Computed values

HfNb2Mo (110) (P4/mmm, tetragonal), 4.6 Å thick film | HSE06 | work function 4.36 eV
Mg3PtAu2 (101) (P4/mmm, tetragonal), 12.1 Å thick film | BEEF-vdW | work function 4.00 eV
VHf2NbC4 (010) (C2/m, monoclinic), 4.7 Å thick film | PBEsol | work function 3.90 eV
U2Co2Al (P4/mbm), (100) surface, 14.0 Å film | GAM (remark: doubtful) | work function 2.97 eV
SrTl3 (Pm-3m), (111) surface, 11.3 Å film | optB88-vdW (remark: doubtful: the cells may differ in a second way, such as a distortion that only some of them made, so their differences needn't come from the stated change) | work function 3.60 eV
CsCo2P2 (100) (I4/mmm, tetragonal), 3.6 Å thick film | MGGAC | work function 4.09 eV
Rh4NiZn (010) (C2/m, monoclinic), 7.9 Å thick film | HSE06 | work function 4.18 eV
BaRuZnP (100) (P4/nmm, tetragonal), 4.0 Å thick film | r²SCAN+SOC | work function 3.28 eV
Y4CoPd (001) (C2/c, monoclinic), 5.1 Å thick film | LDA | work function 2.33 eV
ZrPd2In, (110)-oriented film, approximately 7 Å thick, with Ga on the outermost In sites | BLYP | work function 3.82 eV
Sc8RuCu2 (110) (C2/m, monoclinic), 13.4 Å thick film | HSE06 | work function 3.18 eV
Ta3NbP4 (100) (Imm2, orthorhombic), 8.2 Å thick film | r²SCAN+SOC | work function 4.17 eV
Hf4TiN5 (110) (I4/m, tetragonal), 5.0 Å thick film | PBEsol | work function 2.92 eV
Co2PtPd (100) (P4/nmm, tetragonal), 8.0 Å thick film | PBEsol | work function 5.15 eV
RuCoGaGe (110) (F-43m, cubic), 8.3 Å thick film | r²SCAN+rVV10 | work function 4.93 eV
Pd4Ni, (001)-oriented film, thickness ≈ 9 Å, indexed as {100} in the underlying cubic cell, Pt substituted for the outermost Pd | LDA | work function 6.08 eV
eta-AuSn4 (Ccce), (010) surface, 17.6 Å film | HSEsol | work function 4.18 eV
CaS2O6, sodium on the calcium site in a sheet, site fraction 1/4 | r²SCAN+D3(BJ) | work function 8.15 eV
Ru5Ir4 (I4/mmm), (100) surface, 16.1 Å film | r²SCAN+SOC | work function 4.54 eV
La2Ni2Ga (010) (C2/c, monoclinic), 11.0 Å thick film | vdW-DF-C09 | work function 2.43 eV
NbNiAl2 (100) (I-4m2, tetragonal), 5.7 Å thick film | PBEsol | work function 4.30 eV
LaNi4Si2 (101) (I4/mcm, tetragonal), 7.7 Å thick film | HSE06 | work function 3.42 eV
MgPtIn (I4mm), (100) surface, 8.7 Å film | LDA | work function 4.14 eV
BaAgCuSb2, (100)-oriented film, around 7 Å in thickness, indices relative to the ordered structure's axes | HSE06 | work function 4.10 eV